With PBE, we obtain for ScMn6Ge6 in P6/mmm a formation energy of -0.31 eV/atom.
Calculations on BeTe in Fm-3m with PBE+D3(BJ) yield a formation energy of 0.15 eV/atom.
Calculations on LaYLu2O6 in #123 with RPBE yield a formation energy of -2.89 eV/atom.
Calculations on Ta2Nb3C2N3 in #38 with PBEsol yield a formation energy of -0.94 eV/atom.
Calculations on HfNb2C3 in #12 (C2/m chemical order, 44% hetero-pairs) with PBE yield a formation energy of -0.76 eV/atom.
Calculations on Al2NCl in P3m1 with r2SCAN (remark: doubtful: it includes the strain energy of another functional's geometry) yield a formation energy of -0.76 eV/atom.
Calculations on Au2ZnSnSe4 in #39 with PET-OMAD-S (machine-learned potential) yield a formation energy of -0.16 eV/atom.
Calculations on B1 lithium bromide with PET-MAD-S 1.6 (machine-learned potential) yield a formation energy of -1.84 eV/atom. In experiments on it, the formation enthalpy is -83.9 kcal/mol, or -1.82 eV/atom (NaCl type, 298 K).
With WC, we obtain for CdPt7 in Fm-3m (remark: doubtful: it includes the strain energy of another functional's geometry) a formation energy of -0.13 eV/atom.
Calculations on SrPt2As2 in P4/nmm with PBE (remark: doubtful: it includes the strain energy of another functional's geometry) yield a formation energy of -0.71 eV/atom.
Calculations on GeGa2Te4 in R-3m with LDA yield a formation energy of -0.16 eV/atom.
With LDA, we obtain for MgHg2SeTe2 in #156 a formation energy of -0.42 eV/atom.
Calculations on Pb3HfZr2Se9 in #156 with LDA (remark: doubtful: it includes the strain energy of another functional's geometry) yield a formation energy of -0.82 eV/atom.
Calculations on TiMo2ReS8 in #44 with PBE+D3(BJ) yield a formation energy of -1.01 eV/atom.
With PBEsol, we obtain for AgNiZn in #189 a formation energy of 0.10 eV/atom.
Calculations on NbWS3Te in #156 with rev-vdW-DF2 (remark: doubtful: it includes the strain energy of another functional's geometry) yield a formation energy of -0.84 eV/atom.
Calculations on ordered ZnS0.25Se0.75 in #9 with PBEsol (remark: doubtful: it relaxed to a cell whose proportions differ from the given one's by over 8%) yield a formation energy of -0.70 eV/atom.
With PET-OMAD-S (machine-learned potential), we obtain for Au3Cu3In2 in Amm2 a formation energy of -0.06 eV/atom.
Calculations on Heusler TiRu2Al with PBEsol yield a formation energy of -0.74 eV/atom.
With PBEsol, we obtain for La2CrFeO6 in #225 (remark: not the ground state; doubtful: it includes the strain energy of another functional's geometry) a formation energy of -2.61 eV/atom.
With PBEsol, we obtain for Ta2AuAg in #47 (remark: doubtful: it includes the strain energy of another functional's geometry) a formation energy of 0.13 eV/atom.
Calculations on Nb5MoN6 in P-6m2 with MACE-MPA-0 (machine-learned potential) yield a formation energy of -0.96 eV/atom.
With r2SCAN, we obtain for GeSn4C in P3m1 a formation energy of 0.53 eV/atom.
Calculations on K3BrI2 in #123 with PBEsol yield a formation energy of -1.64 eV/atom.
With PET-OMat-S (machine-learned potential), we obtain for β-tin nitride in #176 a formation energy of 0.26 eV/atom.
Calculations on ordered AlTe0.5Se0.5 in #69 with MACE-MPA-0 (machine-learned potential) yield a formation energy of -0.29 eV/atom.
Calculations on Zr2TiN in #194 with PBE (remark: doubtful: it includes the strain energy of another functional's geometry) yield a formation energy of -0.82 eV/atom.
With MACE-MPA-0 (machine-learned potential), we obtain for NaLi2S3 in #38 a formation energy of -0.86 eV/atom.
With LDA, we obtain for Hf2Sn2PtTe10 in #156 a formation energy of -0.43 eV/atom.
Calculations on Pb2Si3C3Sn2 in #156 with LDA (remark: doubtful: it includes the strain energy of another functional's geometry) yield a formation energy of 0.37 eV/atom.
With SevenNet-l3i5 (machine-learned potential), we obtain for ordered AuCl0.5Br0.5 in #156 (remark: doubtful: it relaxed to a cell whose proportions differ from the given one's by over 8%) a formation energy of 0.06 eV/atom.
With LDA, we obtain for tungsten triselenide in #2 a formation energy of -0.09 eV/atom.